## (100)-oriented YNiAl4 surface (space group Cmcm, No. 63), top layer YNiAl4, then YNiAl4
DFT-r2SCAN results
surface energy: 1.54 J m⁻²

## CoGeTe (space group Pbca), (001) surface, ending in Te over Co
DFT-r2SCAN results
surface energy: 0.76 J m⁻²